DFT results

* Sn4Se5S3 in Cm, -1% isotropic strain within the (010) plane: r2SCAN lattice constant a 13.00 Å, lattice constant b 7.571 Å, lattice constant c 7.616 Å, density 5.242 g/cm³, mean distance to the nearest neighbour 2.633 Å, shortest distance from S to its first shell of neighbours 2.582 Å
* Bi2OSCl2 in P-4m2: PBEsol volume 21 Å³/atom
* perovskite MgGeO3: PBE mean electron mass 0.39 m_e
* Sb2FeGaO6 in R3, -4.5% biaxial strain in the (0001) plane: SevenNet-0 (machine-learned potential) volume 12 Å³/atom
* SiO2 in Cmce, ε_[010] = +1%, uniaxial: PBEsol longest distance from O to its first shell of neighbours 1.619 Å, mean transverse strain -0.110 %
* Hg4S2SeTe in P3m1, P3m1 configuration, 20% heteroatomic pairs: PBEsol computed band gap 0.0 eV
* MoSnS3Se in P3m1: PBE+D3(BJ) volume 20 Å³/atom
* Li3SbS4 in P-43m: PBE computed band gap 2.6 eV
* MnPSe3, two-dimensional structure: PBE (remark: not the ground state) mean in-plane Young's modulus of the sheet 47.79 N/m, largest spin moment on one atom 4.286 μB
* AgSbBr4 in R-3m: PBE+D3(BJ) computed band gap 0.0 eV
* CoTbMg in Pnma: PBE energy of formation -0.1 eV/atom
* wurtzite AlSb in P63mc, shear strain of +4.5% between the [1-100] and [0001] directions: PBEsol mean distance to the nearest neighbour 2.660 Å, shortest distance from Sb to its first shell of neighbours 2.658 Å, longest distance from Sb to its first shell of neighbours 2.681 Å